Simulation summary

| formula | space group | theory | long-wavelength transverse optical (TO) phonon frequency [1/cm] | lab value |
|---|---|---|---|---|
| mercury telluride | F-43m | r2SCANh | 102 | zone-centre TO phonon = 116 cm⁻¹ (zincblende, 300 K) |